DFT results

[rSCAN] CdAs2 (I4122), Na substituting for Cd, 1 in 8 (remark: doubtful: it includes the strain energy of another functional's geometry): substitution energy = 0.10 eV
[DFT-PBEsol] WMoGeSi3 (No. 123), neutral Ge on the Mo site, 48-site supercell, all Δμ = 0 relative to the elemental phases: formation energy = 5.07 eV
[MEAM (force field)] FePt5 (No. 189) (remark: without LO-TO splitting): highest zone-center phonon frequency = 202 cm⁻¹
[TM] NaIBr3 (P-1), (100) surface, 11.1 Å film (remark: doubtful: it includes the strain energy of another functional's geometry): surface energy = 0.18 J/m²
[DFT-r2SCAN] TiPd2In (No. 194), (10-10) face, 7.6 Å thin film: mean distance to the nearest neighbour = 2.672 Å, distance between the film's outermost nuclei = 6.255 Å, shortest distance between two atoms = 2.651 Å
[DFT-r2SCAN] W2Mo4AlGa (Pmmm): density = 11.61 g/cm³, mean distance to the nearest neighbour = 2.543 Å, lattice constant a = 4.928 Å, lattice constant b = 4.931 Å, lattice constant c = 4.993 Å, mean distance from Al to its 12 nearest neighbours = 2.767 Å
[DFT-PBEsol] Hg2ZnSTe2 (No. 119), (100) face, 10.9 Å thin film: ionization potential = 4.99 eV
[HLE17] CaNi2P2O8 (No. 148): largest spin moment on one atom = 1.628 μB
[DFT-r2SCAN] Cs7RbAs2I2 (No. 6): mean distance from Cs to its nearest neighbour = 3.575 Å, mean distance from Rb to its nearest neighbour = 3.659 Å
[HISS] CuInAl4O8 (F-43m), neutral Al-on-In antisite, 56-atom cell: calculated gap between filled and empty levels = 2.553 eV
[DFT (LDA)] Sc2CoSiGe (No. 12), (010) face, 7.8 Å thin film (remark: doubtful: it includes the strain energy of another functional's geometry): surface energy = 2.24 J/m²
[DFT-r2SCAN] Ni2Zn2Ge (No. 164): lattice constant a = 3.943 Å, lattice constant c = 4.990 Å, density = 7.926 g/cm³, mean distance to the nearest neighbour = 2.411 Å, shortest distance between two atoms = 2.366 Å
[DFT-r2SCAN] zeta-niobium pentoxide, Ga dopant on a Nb site, 1/8 substitution: net spin moment of the cell = 2 μB, largest spin moment on one atom = 0.787 μB
[vdW-DF-cx] La5Pd2Au (No. 140), neutral Au on the La site (14-fold site), periodic cell with 32 atoms: density of states within about 0.4 eV of the Fermi level = 1.144 states/eV per atom
[SCAN+rVV10] wurtzite zinc oxide (No. 186), Te dopant on an O site, 1/24 substitution (remark: doubtful: it includes the strain energy of another functional's geometry): substitution energy = 4.78 eV
[SevenNet-l3i5 (machine-learned potential)] NiSn2 (No. 225), neutral Sn on the Ni site, 24-atom host supercell, Sn-rich regime: formation energy = 1.46 eV